The (1 1 0) surface of InCuAgSc (F4̄3m, no. 216) (d_slab = 9.2 Å) was studied in GGA-PBEsol, where its calculated band gap equals 0.00 eV.
Within HSE, the (100) surface of HfRhNiZn (I-4m2) (4.0 Å film) is found to have a calculated band gap of 0.00 eV.
Ni₂Pd₃Ru (P2/m, no. 10) was studied in HSE12, where its calculated band gap equals 0.00 eV.
The (1 0 0) surface of Sn₂In₄Au₃ (I4̄m2, no. 119) (d_slab = 9.3 Å) was studied in HSE, where its calculated band gap equals 0.00 eV.
Within HSE, the (001) surface of TlCO2H (Pnna) (11.7 Å film) is found to have a calculated band gap of 4.29 eV.
The (1 1 0) surface of RuLa₅Se₄ (I4/m, no. 87) (d_slab = 13.4 Å) was studied in HSE, where its calculated band gap equals 0.00 eV.
A (001)-oriented slab of ZrCr₂S₄ (thickness ≈ 11 Å, indices referred to the ordered cell) was studied in PBEsol+DMFT, where its calculated band gap equals 0.00 eV.
Within HSE, CrAsS₄ (C2/m, no. 12) is found to have a calculated band gap of 1.47 eV.